* tetragonal Sc2GaN3 (space group I4/mmm, no. 139), -3.6% uniaxial strain along [001], other dimensions held: PET-OMat-S (machine-learned potential) lowest zone-center optical phonon frequency (negative if imaginary) -81.08 cm^-1
* B11 TiAg, +1.5% biaxial strain in the (001) plane, other dimensions held: PW91 density of states within about 0.2 eV of the Fermi energy 0.463 states/eV per atom, elastic strain energy 5.831 meV/atom, mean in-plane stress σ∥ (positive = tensile) 3.427 GPa
* SnGe4S3Te2 (space group R3m): rev-vdW-DF2 a-axis length 4.028 Å, c-axis lattice parameter 51.48 Å, mass per unit volume 5.239 g/cc, average distance from each atom to its closest neighbor 2.720 Å, shortest Te nearest-neighbour distance 2.818 Å, largest Te–ligand distance in the first coordination shell 3.160 Å
* hexagonal VSn2 (space group P6_422, no. 181), +3.6% uniaxial strain along [0001]: DFT-PBEsol density of states within about 0.2 eV of the Fermi energy 0.662 states/eV per atom, spin polarization ratio near the Fermi energy 24.74 %, largest atomic spin magnetic moment 0.707 Bohr magnetons, elastic strain energy 12.78 meV/atom, uniaxial normal stress (compression negative) 6.043 GPa
* zinc-blende ZnSe (space group F-43m, no. 216): DFT-HSE06 theoretical minimum direct band gap 2.519 eV; vs experimental value: band gap 2.71 eV (298 K)
* HfVS4, 2D sheet: DFT-PBE density of states within about 0.2 eV of the Fermi energy 0.444 states/eV per atom, spin polarization ratio near the Fermi energy 87.39 %, largest atomic spin magnetic moment 1.025 Bohr magnetons
* BaMnSb2 (space group I4/mmm), -0.75% uniaxial strain along [110]: AM05 magnetization M 0.00 Bohr magnetons per atom
* SiGe (space group Cm): HSE06@PBE theoretical Eg 1.02 eV; vs experimental value: Si0.5Ge0.5 (alloy, amorphous): optical gap 1.43 eV (film, hydrogenated a-Si,Ge:H, about 50 at.% Ge, magnetron sputtered, Tauc plot)